Computed values

| compound | symmetry | method | result |
|---|---|---|---|
| Ba2O5Sc2 | P4/mmm, No. 123 | GGA-PBEsol | volume per atom 15.4 A^3/atom |
| Ga4NbRh6Ti | Cmmm, No. 65 | GGA-PBEsol | elastic-constant Debye temperature T_D 415.5 K |